Formula & Symmetry & Case & Theory & Remark & Result \\
\hline
1T-Nb2CS2 & P-3m1 & +1.5% shear strain between [1-100] and [0001] & optB88-vdW & - & DOS near E$_F$ (about ±0.2 eV) 0.306 states/eV per atom \\
Ti$_3$MoGe$_2$ & P-3m1 & - & revTPSS & - & DOS near E$_F$ (about ±0.2 eV) 0.721 states/eV per atom \\
Pb$_2$RuTaO$_6$ & P4/mmm & - & DFT (PBEsol) & - & DOS near E$_F$ (about ±0.2 eV) 0.305 states/eV per atom; spin polarization near E$_F$ -39.21 %; maximum site-projected spin moment 0.552 μB \\
Ta2V & I4/mmm & - & r²SCAN+rVV10 & - & DOS near E$_F$ (about ±0.2 eV) 1.479 states/eV per atom; mean magnitude of the group velocity on the Fermi surface 4.117 10⁵ m/s \\
Cr$_5$Cu & P4/mmm & - & HSE06 hybrid DFT & - & DOS near E$_F$ (about ±0.2 eV) 0.653 states/eV per atom \\
Hf2Zr2CN3 & R-3m & - & LAK & - & DOS near E$_F$ (about ±0.2 eV) 0.292 states/eV per atom \\
iron(III) sulfide (Fe$_2$S$_3$) & P2$_1$/m & - & DFT-LDA & - & DOS near E$_F$ (about ±0.2 eV) 0.730 states/eV per atom; maximum site-projected spin moment 0.000 μB \\
ordered Sr$_{0.2}$Ca$_{0.8}$Ag & P4/mmm & -1% isotropic strain within the (001) plane & r²SCAN+SOC & - & DOS near E$_F$ (about ±0.2 eV) 0.686 states/eV per atom \\
UAuSb$_2$ & P4/nmm & - & DFT (PBEsol) & not the ground state & DOS near E$_F$ (about ±0.2 eV) 1.858 states/eV per atom; spin polarization near E$_F$ 79.40 %; maximum site-projected spin moment 2.125 μB \\
NiCu$_4$Ag$_2$In$_2$ & C2/m & lattice fixed to that of AuCu$_4$Ag$_2$In$_2$ & vdW-DF-C09 & - & DOS near E$_F$ (about ±0.2 eV) 0.398 states/eV per atom \\
Fe$_2$Al$_2$Si & P-3m1 & - & HSE06 hybrid DFT & - & DOS near E$_F$ (about ±0.2 eV) 0.598 states/eV per atom; G$_H$ 81.49 GPa; polycrystalline Young's modulus (Hill) 212.4 GPa; single-crystal elastic constant C11 297.9 GPa; single-crystal elastic constant C12 164.4 GPa; single-crystal elastic constant C13 94.44 GPa \\
RaCrS2 & P4/nmm & - & r2SCAN meta-GGA & - & DOS near E$_F$ (about ±0.2 eV) 0.179 states/eV per atom; spin polarization near E$_F$ 100 %; G$_H$ 28.20 GPa; polycrystalline Young's modulus (Hill) 72.22 GPa; single-crystal elastic constant C11 103.2 GPa; single-crystal elastic constant C12 57.30 GPa \\
δ-TiH2 & Fm-3m & +2% uniaxial strain along [110], other dimensions held & DFT-LDA & - & DOS near E$_F$ (about ±0.2 eV) 0.547 states/eV per atom; mean magnitude of the group velocity on the Fermi surface 1.962 10⁵ m/s; E$_{strain}$ 0.414 meV per atom; σ$_{uniaxial}$ (tensile > 0) 2.950 GPa \\
Hf$_4$MnFe$_3$ & P4/mmm & - & DFT (PBEsol) & - & DOS near E$_F$ (about ±0.2 eV) 0.616 states/eV per atom; maximum site-projected spin moment 0.000 μB \\
LaCuAg$_3$Si$_2$ & Amm2 & -3% isotropic strain within the (001) plane & DFT (PBEsol) & - & DOS near E$_F$ (about ±0.2 eV) 0.309 states/eV per atom; ⟨σ$_∥$⟩ (tension positive) -4.051 GPa \\
FeCoNi$_2$B$_4$ & Pm & -3% [100] uniaxial strain & DFT (PBEsol) & - & DOS near E$_F$ (about ±0.2 eV) 0.397 states/eV per atom; E$_{strain}$ 8.883 meV per atom; σ$_{uniaxial}$ (tensile > 0) -12.60 GPa \\
HgAt & Fm-3m & - & LAK & - & DOS near E$_F$ (about ±0.2 eV) 0.713 states/eV per atom; mean magnitude of the group velocity on the Fermi surface 5.970 10⁵ m/s \\
CdIn2GeBi4 & I-42m & - & TM & - & DOS near E$_F$ (about ±0.2 eV) 0.100 states/eV per atom \\
TiTa$_4$Fe$_5$ & P4/mmm & - & DFT-LDA & - & DOS near E$_F$ (about ±0.2 eV) 0.861 states/eV per atom; spin polarization near E$_F$ 63.37 %; maximum site-projected spin moment 0.996 μB \\
monteponite (cadmium oxide) & - & -1.6% isotropic strain within the (001) plane & WC & - & DOS near E$_F$ (about ±0.2 eV) 0.157 states/eV per atom; mean magnitude of the group velocity on the Fermi surface 2.372 10⁵ m/s \\
LiAu$_2$F$_6$ & P321 & - & DFT (PBEsol) & - & DOS near E$_F$ (about ±0.2 eV) 0.373 states/eV per atom \\
ordered Ti$_{0.5}$Zr$_{0.5}$SeTe & C2/m & - & HSE06+D3(BJ) & - & DOS near E$_F$ (about ±0.2 eV) 0.161 states/eV per atom \\
TiTaMoIr & F-43m & - & MS-B86bl & - & DOS near E$_F$ (about ±0.2 eV) 0.266 states/eV per atom; mean magnitude of the group velocity on the Fermi surface 4.313 10⁵ m/s \\
PdNi$_2$InSb & P3m1 & +2% isotropic strain within the (0001) plane & HSE06 hybrid DFT & - & DOS near E$_F$ (about ±0.2 eV) 0.385 states/eV per atom; E$_{strain}$ 11.64 meV per atom; ⟨σ$_∥$⟩ (tension positive) 5.339 GPa \\
SrPd$_2$SnP & I4mm & +2.4% isotropic strain within the (001) plane & WC & - & DOS near E$_F$ (about ±0.2 eV) 0.424 states/eV per atom \\
Ta7Mo & R-3m & +1.2% uniaxial strain along [1-100] & DFT-LDA & - & DOS near E$_F$ (about ±0.2 eV) 1.150 states/eV per atom \\
Pd$_2$Ni$_3$In$_2$ & C2/m & +1.5% [100]/[010] shear strain & r2SCAN meta-GGA & - & DOS near E$_F$ (about ±0.2 eV) 0.668 states/eV per atom; E$_{strain}$ 0.634 meV per atom; tangential stress 0.956 GPa \\
Ba$_2$RuFeS$_6$ & Fm-3m & - & PBEsol+SOC & - & DOS near E$_F$ (about ±0.2 eV) 0.932 states/eV per atom; maximum site-projected spin moment 2.822 μB; maximum absolute local orbital moment 0.049 μB \\
Ti2InSi & P4/mmm & - & TPSS & - & DOS near E$_F$ (about ±0.2 eV) 0.546 states/eV per atom; mean magnitude of the group velocity on the Fermi surface 3.414 10⁵ m/s \\
HfPd$_2$In & P4/mmm & +1.6% isotropic strain within the (001) plane & DFT (PBEsol) & - & DOS near E$_F$ (about ±0.2 eV) 0.554 states/eV per atom; mean magnitude of the group velocity on the Fermi surface 3.725 10⁵ m/s; E$_{strain}$ 5.456 meV per atom; ⟨σ$_∥$⟩ (tension positive) 2.982 GPa \\
AgCu3Au3 & I4mm & - & HSE06 hybrid DFT & - & DOS near E$_F$ (about ±0.2 eV) 0.222 states/eV per atom \\
Ru$_7$Co & Fm-3m & +0.8% isotropic strain within the (001) plane & WC & - & DOS near E$_F$ (about ±0.2 eV) 1.088 states/eV per atom \\